Task: estimate the LDA result for Ba-substituted Ruddlesden-Popper Sr3Ti2O7 (4 Ba on Sr sites per 2 f.u.) (lowest arrangement found, stress-free, space group I4/mmm, the ideal Ruddlesden-Popper cell's axes a ≤ b, single domain at 0 K and fixed strain) (remark: the same calculation in r2SCAN+rVV10 missed its lab check; a very soft mode makes the permittivity uncertain along one axis; functionals disagree over twofold along one direction; functionals disagree on whether it's polar).
Answer: middle principal value of the diagonalised static permittivity tensor 1060 and maximum static dielectric eigenvalue ε_max 1060